Computed values

PBEsol gives B at the coherent Ir(111)/Ru(0001) interface (one solute atom per 0.77 nm², matched at 1:1 surface cells, rotated by 0°, Ru strained by 0.5% and 0.5%) (remark: the same calculation in r2SCAN missed its lab check; an idealized interface, with no sites tried inside the Ru; the conductor would break within itself first) a change in ideal work of separation per segregant atom, Rice-Wang thermodynamic model, segregant on the Ru fracture surface (negative if embrittling) of -0.81 eV.
detailed balance with unit sticking on r²SCAN+rVV10//rev-vdW-DF2 gives AlH₂(CH₃) on Al/Co-terminated CoAl(110) (remark: the same calculation in rev-vdW-DF2 missed its lab check on binding energies; the slab's lower magnetic state isn't used) a log10 of the desorption rate constant in s⁻¹ at 200 °C of -28.0, a log10 of the desorption rate constant in s⁻¹ at 300 °C of -20.3 and a log10 of the desorption rate constant in s⁻¹ at 400 °C of -15.0.
HSE06 (partly with r²SCAN force constants) + T-matrix and Boltzmann transport predicts that a substitutional Cd impurity at the Si site (CdSi) in β-silicon carbide (charge -2, no free-carrier scattering, 1e20 defects/cm³) (remark: the same calculation in r2SCAN missed its lab check on dopants that give free carriers; the defect's scattering is probably a little low; from a small supercell, whose images affect the defect strongly) has a mean defect-induced phonon scattering rate at 2 THz of 1.2 ns⁻¹, a mean defect-induced phonon scattering rate at 3 THz of 19 ns⁻¹, a mean defect-induced phonon scattering rate at 4 THz of 650 ns⁻¹, a mean defect-induced phonon scattering rate at 6 THz of 68 ns⁻¹, a mean defect-induced phonon scattering rate at 8 THz of 71 ns⁻¹ and a mean defect-induced phonon scattering rate at 12 THz of 91 ns⁻¹.
HSE06 predicts that O at an interstitial site in amorphous In-Ga-Zn oxide (In:Ga:Zn = 3:1:1 at. ratio) (at a site where it rests at charge 0 as a peroxide ion, with O bonded to In at 2.16 Å, In at 2.26 Å, In at 2.42 Å, and O bonded to In at 2.23 Å, In at 2.30 Å, In at 2.35 Å) (remark: a learned potential made the glass; not checked against measurements, and a related check on crystals missed; a single hole may be bound too weakly; one site in one model) has a trap depth Ec − Et (0/-) of 0.02 eV, a trap depth Ec − Et (-/2-) of 0.81 eV, a trap level Et − Ev (0/-) of 2.27 eV and a trap level Et − Ev (-/2-) of 1.48 eV.
r²SCAN-D4/SMD//B3LYP-D4 predicts that the Si–O bond-breaking step in the wet etching of SiO₂ (modeled by the Si(OSiH₃)₂(OH)-OSiH₃ cluster) by aqueous HF with HCl (3 further explicit waters, etchant at 1 mol/L, its parts already together, an alternative to the lowest path found, associative path) (remark: this method missed its lab check; a structure keeps a stray imaginary mode) has a ΔG‡ at 25 °C (maximum rise in G from the reactants or any prior minimum) of 61.9 kJ/mol.
r²SCAN+rVV10 gives rock salt GaN with Ca on 4.17% of the cation sites and Nb on 2.08% of the cation sites (stress-free, one quasi-random Ga45Ca2NbN48 cell) (remark: the same calculation in HSE06 missed its lab check) a calculated energy band gap (counting any defect levels) of 1.0 eV.
r²SCAN+rVV10 predicts that an isolated HfO₂(101) slab of 8 cation layers cleaved from the bulk polar orthorhombic Pmn21 phase (indexed on a 3.4 × 5.1 × 3.8 Å cell, bare, faces named by its polarization as cut) (remark: not checked against measurements; the film left that phase as it relaxed, and what it became depends on the search) has a mean Bader charge of the cations in cation layer 7 from the face the polarization points toward of 2.64 e and a mean Bader charge of the cations in cation layer 8 from the face the polarization points toward of 2.59 e.
LAK on r²SCAN geometries gives an O atom (bonded to 1 In, 1 Ga and 1 Zn at 1.86 to 2.19 Å) in amorphous mixed oxide of indium, gallium and zinc in the atomic proportions 1:1:2 (defect-free, quenched sample 4) (remark: such values missed their lab check; a learned potential made the glass; the sign means little, as η is near 1) a C_Q(¹⁷O) of -2.90 MHz.
r²SCAN-D4//rev-vdW-DF2 gives gaseous CdI2 in the saturated vapor over solid CdI2 (layered structure, space group P-3m1, 1 formula unit per primitive cell) (remark: the same calculation in rev-vdW-DF2 missed its lab check on differences between like compounds; melting and decomposition are ignored) an equilibrium mole fraction at the temperature corresponding to a vapor pressure of 1 mmHg of 0.97.
HSE06 predicts that an added Sn atom (bonded to 4 O at 1.92 to 1.98 Å; 2.4 Å into the amorphous InGaZnO4 from the interface) at Sn on Ga's site with added H (charge +2; 3.1 Å into the amorphous InGaZnO4 from the interface) in a stack of SiO₂ on InGaZnO₄ (both amorphous) (remark: one small model of the interface) has a net charge on Sn from ground-state IAO population analysis of 1.74 e.
binary-encounter-Bethe (BEB) theory on Hartree-Fock orbitals with an ωB97M-V threshold predicts that gaseous SnMe3(CH2Ph) (name: (benzyl)trimethyltin) (remark: not checked against measurements) has a Maxwell-averaged electron ionisation rate coefficient ⟨σv⟩ at Te = 2 eV of 1e-15 m³/s, a Maxwell-averaged electron ionisation rate coefficient ⟨σv⟩ at Te = 3 eV of 6.9e-15 m³/s, a Maxwell-averaged electron ionisation rate coefficient ⟨σv⟩ at Te = 5 eV of 4.1e-14 m³/s and a Maxwell-averaged electron ionisation rate coefficient ⟨σv⟩ at Te = 10 eV of 2e-13 m³/s.
CCSD(T)//ωB97X-D3(BJ) predicts that the metathesis reaction BCl₃ + Si₂H₆ → BHCl₂ + SiH₃SiH₂Cl in the gas phase (remark: not checked against measurements) has an enthalpy of reaction at 298 K of -12.5 kJ/mol.
PBEsol ΔSCF on r²SCAN+rVV10 geometries gives a C atom (in C5HF6O2; bonded to H and 2 C) of reacted hexafluoroacetylacetone (enol) (split into C5HF6O2 (on Ga) and H (on O)) on InGaZnO₄ (amorphous, 6.9 surface OH per nm²) (coverage 0.86 per nm²) (remark: not checked against measurements; one small patch, and a learned potential made the glass; the surface is metastable, as it has a lower form; other products may be lower; less sure, as electrons probably drifted into a level that the hole pulls down) a C 1s binding energy shift vs. C bound to H and 2 C in gaseous hexafluoroacetylacetone of -1.77 eV.
PBEsol ΔSCF on r²SCAN geometries gives a Hf atom (bonded to 6 O at 2.02 to 2.31 Å and 1 N at 2.36 Å; 2.3 Å into the amorphous HfO2 from the electrode's outer plane) in a stack of metal-insulator-metal stack (amorphous HfO₂, TaN(001) electrodes) (remark: atoms' shifts narrowly missed their lab check; one small model of the interface; a final state screened by an electron from the metal, up to 1 eV under the poorly screened one; the oxide's binding energies are probably too high) an EB^F(Hf 4f, solid) − EB^V(Hf 4f, HfF₄ gas) of -8.19 eV.
r²SCAN with HSE06 band edges gives interstitial C in HfZrO4 (space group P21) (an ordered alloy, in the growth that favours it most, with chemical potentials relative to the elements of 0 eV for C) (remark: a lower state may be missing; not checked against measurements) a ΔHf (EF = E_VBM + Eg/2) of 5.26 eV.
r2SCAN gives O in an interstitial position (Oᵢ) in orthorhombic Al₃Ni₅ (space group Cmmm) (with the a axis shorter than b) (remark: not checked against measurements) a formation energy relative to the most stable O site in the extreme Ni-rich limit, where a native defect has zero formation energy of 0.43 eV, a formation energy relative to the most stable O site in the extreme Al-rich limit, where a native defect has zero formation energy of 0.76 eV and a formation energy relative to the most stable O site, at the midpoint of the chemical potential range of 0.60 eV.